Computed values

We ran rev-vdW-DF2 on RhCl(PF3)2 adsorbed on Rh(111) precovered with 10.2 Si per nm² (1.57 nm² cell) (remark: an adsorbed state may be short-lived; it may split as it lands) and found that its nearest surface Si distance from adsorbate Rh is 2.32 angstrom, its nearest surface Si distance from adsorbate Cl is 2.27 angstrom, its d(Rh–Cl) in the adsorbate is 2.67 angstrom, its maximum Rh-P bond length within the adsorbate is 2.27 angstrom and its maximum F-P bond length within the adsorbate is 1.58 angstrom.